At the LDA on rescaled PBEsol geometries level, the surface step with line direction [001] on the (110) plane of rhodium (Rh) (Fm-3m, No. 225) (unreconstructed, one layer high, from the vicinal (650) surface with terraces 14.7 Å wide) (remark: rough, as it depends on the slab's thickness; such dipoles came out smaller than the few measured ones) shows a dipole moment per step-edge period μ_step (positive for a work function decrease) of 0.021 D.
At the PBEsol level, the step along the [01-1] direction, of the type produced by an offcut toward (111), on the (211)-oriented surface of tungsten (W) (Im-3m, No. 229) (unreconstructed, one layer high, from the vicinal (322) surface with terraces 9.1 Å wide) (remark: such dipoles came out smaller than the few measured ones) shows a dipole moment per step-edge period μ_step (positive for a work function decrease) of 0.171 D.
According to PBEsol, the surface step with line direction [0001] on the (10-10) plane of cobalt (Co) (P63/mmc, No. 194) (unreconstructed, terrace ending in a close pair of planes, one layer high, from the vicinal (6-1-50) surface with terraces 13.5 Å wide, second lowest-energy edge termination in PBEsol, whose least coordinated atom is Co with 5 neighbours) (remark: such dipoles came out smaller than the few measured ones) has a dipole moment per step-edge period μ_step (positive for a work function decrease) of 0.340 D.
At the LDA on rescaled PBEsol geometries level, the surface step with line direction [010] on the (100) plane of platinum (Pt) (Fm-3m, No. 225) (unreconstructed, one layer high, from the vicinal (501) surface with terraces 9.8 Å wide) (remark: such dipoles came out smaller than the few measured ones) shows a dipole moment per step-edge period μ_step (positive for a work function decrease) of 0.139 D.
According to PBEsol, the surface step with line direction [011] on the (100) plane of nickel (Ni) (Fm-3m, No. 225) (unreconstructed, one layer high, from the vicinal (11 -1 1) surface with terraces 13.5 Å wide) (remark: such dipoles came out smaller than the few measured ones) has a dipole moment per step-edge period μ_step (positive for a work function decrease) of 0.076 D.
At the LDA on rescaled PBEsol geometries level, an open step edge running parallel to [11-2] on Ti-terminated (111) terraces of titanium nitride (TiN) (Fm-3m, No. 225) (unreconstructed, one layer high, from the vicinal (375) surface with terraces 7.4 Å wide, second lowest-energy edge termination in PBEsol at midway chemical potentials, whose least coordinated atom is Ti with 2 neighbours, stoichiometric) (remark: such dipoles came out smaller than the few measured ones) shows a dipole moment per step-edge period μ_step (positive for a work function decrease) of 0.957 D.
At the PBEsol level, the surface step with line direction [1-10] on the (110) plane of iridium (Ir) (Fm-3m, No. 225) (unreconstructed, one layer high, from the vicinal (7 7 -1) surface with terraces 13.4 Å wide) (remark: rough, as it depends on the slab's thickness; such dipoles came out smaller than the few measured ones) shows a dipole moment per step-edge period μ_step (positive for a work function decrease) of -0.055 D.